First-principles data

Within LDA, Pb substituting for As (site 1 of 2) in Cu6As2P3Br3 in R3 (1 in 4) (remark: doubtful: it includes the strain energy of another functional's geometry) is found to have a substitution energy of 0.22 eV. S incorporated on the Cl sublattice (S_{Cl}) (site 3 of 3) in Br1 Cl3 Cu4 in P3m1 (1 of 12 replaced) was studied in PBEsol, where its substitution energy equals 0.15 eV. Within r2SCAN+rVV10, Zn substituting for Hg in MgHgIn4S8 in F-43m (1 in 4) (remark: doubtful: it includes the strain energy of another functional's geometry) is found to have a substitution energy of -1.34 eV. Bi incorporated on the W sublattice (Bi_{W}) in C1 N2 Nb1 W2 in P-6m2 (-2.4% biaxial strain in the (0001) plane (indexed on the ordered cell), 1 in 8) was studied in PET-MAD-S 1.6 (machine-learned potential), where its substitution energy equals 6.97 eV. Au incorporated on the Mg sublattice (Au_{Mg}) in orthorhombic MgSiN2 in Pna21 (1 of 8 replaced) was studied in PBE, where its substitution energy equals 5.20 eV. Within r2SCAN+rVV10, As incorporated on the Se sublattice (As_{Se}) (site 1 of 2) in Ge4 S1 Se2 Te1 in Pm (1 of 8 replaced) (remark: doubtful: it includes the strain energy of another functional's geometry) is found to have a substitution energy of 1.13 eV. Within PBE, Sb incorporated on the Pb sublattice (Sb_{Pb}) in C2 Pb1 Si1 in P-4m2 (1 of 8 replaced) (remark: doubtful: it includes the strain energy of another functional's geometry) is found to have a substitution energy of -0.06 eV. Within PET-OMat-S (machine-learned potential), In incorporated on the Si sublattice (In_{Si}) (site 5 of 5) in Ge1 N8 Si5 in Pm (1 of 15 replaced) is found to have a substitution energy of 5.01 eV. Sb incorporated on the Sn sublattice (Sb_{Sn}) in S1 Se3 Sn1 Zr1 in P3m1 (1 of 4 replaced) was studied in MACE-MPA-0+D3(BJ) (machine-learned potential), where its substitution energy equals 0.60 eV. Zr incorporated on the Hf sublattice (Zr_{Hf}) (site 2 of 3) in Al2 C4 Hf3 W3 in P3m1 (1 of 12 replaced) was studied in MACE-MPA-0 (machine-learned potential), where its substitution energy equals 0.16 eV. As incorporated on the Si sublattice (As_{Si}) (next to 4 Ir and 6 Si) in Co1 Ir2 Si6 in P-3m1 (1 of 24 replaced) was studied in PBE, where its substitution energy equals 0.76 eV. Sn incorporated on the In sublattice (Sn_{In}) in alpha-CuInSe2 (1 of 8 replaced) was studied in PBE, where its substitution energy equals 0.87 eV. N incorporated on the C sublattice (N_{C}) in Zr2CS MAX phase in P63/mmc (1 of 8 replaced) was studied in PBE (remark: doubtful: it includes the strain energy of another functional's geometry), where its substitution energy equals -1.47 eV. Bi incorporated on the Ta sublattice (Bi_{Ta}) in Ta1 Te4 W1 in P-6m2 (1 of 4 replaced) was studied in MACE-MPA-0 (machine-learned potential) (remark: doubtful: it includes the strain energy of another functional's geometry), where its substitution energy equals 2.34 eV. Within PBEsol, a Zn atom occupying a B lattice site in wurtzite boron nitride (1 in every 18 substituted) is found to have a substitution energy of 6.79 eV. P incorporated on the Te sublattice (P_{Te}) (site 2 of 2) in Cd6 S1 Se3 Te2 in P3m1 (1 of 6 replaced) was studied in AM05 (remark: doubtful: it includes the strain energy of another functional's geometry), where its substitution energy equals 1.27 eV.